Computed values

formula & case & functional & remark & result \\
\hline
Ge (Fd-3m) substitutionally doped with 1.4×10²¹ cm⁻³ Al (3.12 at.%) & neutral dopants on a regular lattice, r2SCAN cell of the dopant-free crystal, SOC off, L valley used for the CBM & r2SCAN & not checked against measurements & shift on doping of the lowest level into which the conduction band edge splits 0.057 eV; spectral weight of the lowest level into which the conduction band edge splits 74 %; shift on doping of the second-lowest level into which the conduction band edge splits 0.409 eV; spectral weight of the second-lowest level into which the conduction band edge splits 20 % \\
low-density non-crystalline InGaZnO4 (mass density 5.24 g/cm³) & Ga atom (bonded to 4 O at 1.77 to 1.94 Å), no defects, quench #7 & r2SCAN with semicore states & such values missed their lab check; a learned potential made the glass & quadrupole coupling C_Q of ⁷¹Ga -29.7 MHz \\
adsorbed N atom on the bare (100) surface of TiN & adsorbate surface density 0.86 × 10¹⁸ m⁻² & vdW-DF2 & the same calculation in r2SCAN+rVV10 missed its lab check; a bond of the surface opens & adsorption energy (negative if bound) -3.88 eV; adsorption energy (against half a free N2 molecule) 1.24 eV \\
isolated system of one neutral sodium atom and one neutral tantalum atom & lowest-energy electronic solution found, vs. two non-interacting atoms & scalar-relativistic LDA & not checked against measurements; lacks spin-orbit coupling, which matters here & interaction energy (1.5 Å apart) 11.02 eV; interaction energy (1.6 Å apart) 7.358 eV; interaction energy (1.8 Å apart) 3.344 eV; interaction energy (2 Å apart) 1.362 eV; interaction energy (2.2 Å apart) 0.070 eV; interaction energy (2.4 Å apart) -0.670 eV \\